First-principles data

Formula  Space group  System  Functional  Remark  Result
monoclinic hafnium oxide  -  Zr–Zr defect pair (Zr_Hf–Zr_Hf), charge -1, spin 1/2, about C1 symmetry, nucleus: Hf with 7 O at 2.03 to 2.25 Å, 3.35 Å from the atom with the most spin  PBEsol on HSE06 geometries  -  net spin on the atom (in its Voronoi cell) 0.040 electrons
4H-silicon carbide  P6₃mc  vacancy–Sc defect pair (Va_C–Sc_Si), 4H polytype, charge -2, spin 1/2, on the hexagonal site of C and the quasi-cubic site of Si, about Cs symmetry, nucleus: Si with 4 C at 1.88 to 1.89 Å, 5.15 Å from the atom with the most spin, mean of 2 alike  PBEsol on HSE06 geometries  -  net spin on the atom (in its Voronoi cell) 0.022 electrons
ordered Hf₀.₅Zr₀.₅O₂  Pc  La–C defect pair (La_Hf–C_O), polar orthorhombic phase, Hf and Zr in alternate (001) planes, charge 0, spin 1/2, on the O site with 2 Hf and 2 Zr at a mean 2.19 Å, about C1 symmetry, nucleus: La with 7 O at 2.29 to 2.79 Å and 1 C at 2.58 Å, part of the defect, 2.58 Å from the atom with the most spin  r2SCAN on HSE06 geometries  this charge is never the stable one  net spin on the atom (in its Voronoi cell) 0.016 electrons
zinc-blende gallium arsenide  F4̄3m  Pt at an interstitial site (Ptᵢ), charge +1, spin 1/2, about C1 symmetry, nucleus: As with 4 Ga at 2.45 to 2.46 Å, 3.77 Å from the atom with the most spin  DD-PBE0 on HSE06 geometries  -  net spin on the atom (in its Voronoi cell) 0.017 electrons
diamond-cubic Ge  Fd-3m  Ta on Ge's site, at the measured lattice, charge -1, spin 1, about Td symmetry, nucleus: Ge with 4 Ge at 2.44 to 2.45 Å, 4.03 Å from the atom with the most spin, mean of 12 alike  r2SCAN on HSE06 geometries  -  net spin on the atom (in its Voronoi cell) 0.018 electrons
alpha-alumina  R3̄c  Ta at an interstitial site (Taᵢ), charge 0, spin 1/2, about C1 symmetry, nucleus: Ta with 6 O at 2.16 to 2.22 Å and 2 Al at 2.31 Å, part of the defect and with the most spin  DFT-HSE06  -  net spin on the atom (in its Voronoi cell) 0.674 electrons; net s spin on the atom (in its PAW sphere) 0.097 electrons; net p spin on the atom (in its PAW sphere) -0.001 electrons; net d spin on the atom (in its PAW sphere) 0.642 electrons